{"formula": "O interstitial near the o-HfO2(100)/a-SiO2 interface", "case": "located 0.5 Å from interface 1 within a-SiO2, at q = +1 bonded to 1 Hf + 1 O, at q = -2 bonded to 1 Hf + 1 Si", "xc": "HISS", "remark": "one site in one model; the same calculation in HSE06 missed its lab check", "ε(+1/-2) − E_VBM (orthorhombic HfO2) [eV]": 2.64}